Simulation summary

| compound | symmetry | case | method | remark | calculated bandgap [eV] |
|---|---|---|---|---|---|
| CsTlCu2Cl4 (cesium thallium copper chloride) | No. 23 | - | r2SCAN meta-GGA | - | 3.04 |
| AuCoCl3 (gold cobalt chloride) | No. 36 | - | r2SCAN+D3(BJ) | - | 1.09 |
| intermetallic Mg4Pt2PdCu | No. 166 | - | r2SCAN+rVV10+SOC | - | 0.00 |
| PbCuSbTe3 | P21/m | on the lattice of BaCuSbTe3 | DFT (PBEsol) | - | 0.21 |
| MgSc3Se (magnesium scandium selenide) | No. 65 | - | LAK | - | 0.00 |
| Sc4InB2N7 | R-3m | at 4.5 GPa | r2SCAN meta-GGA | - | 0.39 |
| C8H10N2O3 | No. 9 | under 2 GPa | DFT-LDA | doubtful: the cell isn't fully relaxed | 2.28 |
| Mg2AgO6Br | No. 146 | - | PBEsol+D3(BJ) | - | 0.00 |
| ZnCu2SiTe3S | No. 7 | - | HSE06 hybrid DFT | - | 1.24 |
| ScHfNi4Si2 (scandium hafnium nickel silicide) | No. 38 | - | HSE06 hybrid DFT | - | 0.00 |
| FeCoMn | Pnma | +2% uniaxial strain along [010] | HSE12s | - | 0.00 |
| Sb4Te3 | No. 166 | under +5.4% shear between [11-20] and [0001] | HSE06 hybrid DFT | - | 0.00 |
| SnPt4S10 (tin platinum sulfide) | No. 12 | - | HSE06+D3(BJ) | - | 1.61 |
| CsCl-type RhMn | - | - | HSE06 hybrid DFT | - | 0.00 |
| MgPt4PdSb (magnesium platinum palladium antimonide) | No. 123 | - | HSEsol | - | 0.00 |
| ordered ZrS0.8Se1.2 | No. 156 | - | MS0 | - | 0.65 |